| formula | space group | system | method | remark | highest optical phonon frequency at Γ [cm-1] |
|---|---|---|---|---|---|
| tetragonal Li4PbSe2I2 | P4/mmm | +3.6% uniaxial strain along [100], other dimensions held | GGA-PBE | without LO-TO splitting | 397 |
| trigonal TiPt3Al2 | P-3m1 | - | PET-OMat-S (machine-learned potential) | without LO-TO splitting | 314 |